Q: What does optB88-vdW//r2SCAN+rVV10 give for the reaction O-H* + MoO2Cl2 → O-MoO2Cl* + HCl at a full inhibitor layer of acetylacetone (enol) (bound by Hacac → C5H7O2* + H*; 0.7 per nm²) on OH-terminated amorphous SiO2 (4.1 OH nm⁻²) (in-plane cell area 1.45 nm²) (remark: not checked against measurements; one patch of a glass that a learned potential made; the slab has a lower form)?
A: The transition-state energy relative to the separated reactants is -0.33 eV, the ETS − EIS, with the adsorbed state as initial state (IS) is 0.73 eV, the energy of the adsorbed products relative to the separated reactants is -0.84 eV and the reaction energy to the fully separated products, referenced to the separated reactants is -0.26 eV.

Q: What does DFT-HSE06 give for Y-doped wurtzite Al0.75Sc0.25N with Y on 12.5% of cation sites (zero stress, one Al30Sc12Y6N48 special quasirandom structure (SQS), single-domain) (remark: not checked against measurements)?
A: The e33 piezoelectric coefficient is 2.59 C/m2, the e31 piezoelectric coefficient is -0.75 C/m2, the e15 piezoelectric coefficient is -0.27 C/m2 and the e31,f is -2.40 C/m2.

Task: estimate the a collision-limit estimate on r2SCAN-D4//PBE0-D3(BJ) result for the gas-phase reaction ZnMe(O2CH) → ZnMe + O2CH (remark: not checked against measurements).
Answer: common logarithm of an upper bound on the high-pressure-limit rate constant in s⁻¹ at 200 °C -26.7, common logarithm of an upper bound on the high-pressure-limit rate constant in s⁻¹ at 300 °C -18.9 and common logarithm of an upper bound on the high-pressure-limit rate constant in s⁻¹ at 400 °C -13.3

Task: estimate the ωB97M-V//ωB97X-D3(BJ) result for the reactant complex of the gas-phase addition Ta((CH3)3CN)(N(CH3)2)3 + CH3OH → Ta((CH3)3CNH)(N(CH3)2)3(CH3O) (singlet) (remark: not checked against measurements).
Answer: enthalpy relative to the separated reactants at 298 K -28.6 kJ mol⁻¹

Task: estimate the DFT-r2SCAN result for an O atom (bonded to 4 Ga; 3.23 Å from the defect) at an O vacancy (charge 0; the missing O was bonded to 4 Ga; nearest metals Ga at 1.4 Å, Ga at 2.0 Å, Ga at 2.1 Å, Ga at 2.2 Å and Ga at 3.4 Å) in amorphous Ga2O3 (remark: such values missed their lab check; a learned potential made the glass).
Answer: ¹⁷O NMR quadrupolar coupling parameter C_Q -2.11 MHz and EFG asymmetry parameter η 0.76

Task: estimate the r2SCAN+rVV10 result for the etch step *TiF3 + *F → TiF4(g) (the Ti is an adatom, and takes F from the terrace) on Ti(0001) with its terrace covered by 3.4 F per nm² (1.19 nm² slab cell) (remark: r2SCAN+rVV10's magnetism here may be an artefact).
Answer: ZPE correction to the activation energy -0.02 eV and ZPE correction to ΔEr to the separated products -0.02 eV

Task: estimate the r2SCAN+rVV10 result for the 8-cation-layer CeO2(111) slab (fluorite, Fm-3m) in vacuum (uncovered surfaces) (remark: not checked against measurements).
Answer: mean d(M–O_3c) at the surface 2.34 Å, average Bader charge of 3-fold coordinated surface O -1.19 e, mean d(M–O_4c) at the surface 2.34 Å and average Bader charge of 4-fold coordinated surface O -1.18 e

Task: estimate the ωB97M-V/SMD//B3LYP-D4 with 12 explicit outer waters result for the aqueous equilibrium [Sn(H2O)5]²⁺ + C3H3N2⁻ ⇌ [Sn(C3H4N2)(OH)(H2O)2]⁺ + 2 H2O (ligand, in any protonation state: pyrazole) (remark: this method missed its lab check; the method's mean absolute error on like measurements is 1.8 log units).
Answer: log10 of the stability constant at 25 °C 12.0 and ΔG° of reaction at 25 °C -68.2 kJ mol⁻¹

Task: estimate the RPBE//rev-vdW-DF2 result for the MoSi2(10-11) surface reaction SiCl2I2* → SiClI2* + Cl* (hexagonal crystal structure, Si-terminated slab) (remark: an earlier saddle may be higher).
Answer: saddle-point energy with respect to the gaseous reactant 1.13 eV

Q: What does ωB97M-V/C-PCM//B3LYP-D4 give for the aqueous cleavage of the Si-Ge bond of Si(OSiH3)3-GeH3 (a cluster model of SiGe under its native oxide) by HF (extra explicit waters: 3, etchant: 1 M, mechanism: associative) (remark: this method missed its lab check; ωB97M-V's barriers for Ge and SiGe are far above those from measured etch rates)?
A: The Δ‡G at 25 °C (greatest increase from the reactants or any preceding local minimum) is 92.6 kJ mol⁻¹ and the log10 k (Eyring, per bond, k in s⁻¹, 25 °C, 1 M etchant) is -3.4.

Q: What does ωB97M-V without VV10//ωB97X-D3(BJ) give for gaseous MoOCl(OEt) (name: chloro(ethoxo)oxomolybdenum) (remark: not checked against measurements)?
A: The mean electronic polarisability at zero frequency is 12.9 Å³.

Task: estimate the PBEsol on HSE06 geometries result for As on Si's site next to interstitial N in diamond cubic Si (Fd-3m) (charge +1, spin 1/2, about C1 symmetry, nucleus: Si with 4 Si at 2.37 to 2.46 Å, 3.3 Å from the atom with the most spin) (remark: this charge is never the stable one).
Answer: integrated spin magnetization in the atom's Voronoi volume 0.052 electrons

Q: What does DFT-r2SCAN give for an O atom (bonded to 2 In and 2 Ga at 2.07 to 2.23 Å) in amorphous indium-gallium oxide (1:2 In:Ga) (defect-free, melt-quenched sample 2) (remark: such values missed their lab check; a learned potential made the glass; the sign means little, as η is near 1)?
A: The ¹⁷O NMR quadrupolar coupling parameter C_Q is 1.89 MHz and the EFG asymmetry parameter η is 0.99.

Q: What does ωB97M-V//ωB97X-D3(BJ) give for MoS⁺ formation from gas-phase MoS2 (e⁻ + MoS2 → MoS⁺ + S + 2e⁻) (remark: not checked against measurements)?
A: The thermochemical threshold Eth(0 K) is 11.83 eV.

Task: estimate the r2SCAN+rVV10 result for MoO2Cl2 on bare C-type (bixbyite) In2O3(111) (molecularly adsorbed at 0.56 per nm²) (remark: at best metastable, as a reacted form is lower in r2SCAN+rVV10).
Answer: adsorbate charge state from Bader charge analysis (net charge, electron gain negative) -0.19 e and adsorption-induced vacuum level shift 0.43 eV

Task: estimate the transition-state theory on rev-vdW-DF2//r2SCAN+rVV10 result for the reaction Hf(NMe2)4 → Hf(NMe2)3* + NMe2* (Hf(NMe2)4 = tetrakis(dimethylamido)hafnium) at a full inhibitor layer of acetylacetone (enol) (bound by Hacac → C5H7O2* + ½ H2; 2.5 per nm²) on bare Ru(0001) (1.57 nm² cell, gas at 10 Pa) (remark: not checked against measurements; from a constrained structure, not a true saddle; the inhibitors move aside, over an unknown barrier; with estimated vibrations).
Answer: log10 of the rate constant from the adsorbed state in s⁻¹ at 250 °C -6.1